r²SCAN run on Rb2InBiI6 (R-3) finished: lowest optical phonon frequency at Γ (imaginary shown as negative) = 21.37 1/cm
GGA-PBEsol run on ScAl2 (P6/mmm, hexagonal) finished: ρλ perpendicular to the c-axis = 22.55 10⁻¹⁶ Ω m², out-of-plane (c-axis) ρλ product = 10.10 10⁻¹⁶ Ω m²
r²SCAN run on Sr2Fe2OSe2F2 (I4/mmm, tetragonal), at 4 GPa finished: mean atomic volume = 16 Å3/atom
HSE06 run on In4GaP4Sb (Imm2), at 3 GPa (remark: without LO-TO splitting) finished: highest phonon wavenumber at q = 0 (without LO–TO splitting) = 354 1/cm
BEEF-vdW run on ordered TiCd0.75Hg0.25 (I4/mmm, tetragonal) finished: mean atomic volume = 19 Å3/atom
r²SCAN run on CsRbTe2 (Pmc21), -1% biaxial strain in the (001) plane finished: lowest optical phonon frequency at Γ (imaginary shown as negative) = 26.26 1/cm
LDA run on SrCaBi4O8 (Cm) finished: conduction-band effective mass = 0.46 m0
GGA-PBEsol run on Ca3Ru2Au (P4/mmm) (remark: without LO-TO splitting) finished: highest phonon wavenumber at q = 0 (without LO–TO splitting) = 254 1/cm
r2SCAN+D4 run on Ca3BAsO3 (P63/mmc, hexagonal) finished: mean atomic volume = 17 Å3/atom
SCAN+rVV10 run on SiCl3 (R-3, rhombohedral) finished: mean atomic volume = 28 Å3/atom
CAM-B3LYP run on B2PSb (R3m), +1.5% uniaxial strain along [0001], other dimensions held finished: theoretical electronic band gap = 4.1 eV
PET-MAD-S 1.6 (machine-learned potential) run on FrK3F4 (Cmmm) finished: mean atomic volume = 22 Å3/atom
PBEsol+SOC run on D019 WCo3 (P63/mmc), -3% biaxial strain in the (0001) plane finished: D(E) averaged from about 0.2 eV below to about 0.2 eV above EF = 0.906 states/eV per atom, maximum local spin moment = 0.243 μ_B, largest single-atom μ_orb (magnitude) = 0.008 μ_B
WC run on BaGe2Sn3 (P6/mmm) finished: theoretical electronic band gap = 0.0 eV
r2SCAN0 run on Ba5Se4Te (I4/m) finished: theoretical electronic band gap = 3.6 eV
PET-OMAD-S+D3(BJ) (machine-learned potential) run on GaBrCl2 (P1, triclinic) finished: mean atomic volume = 23 Å3/atom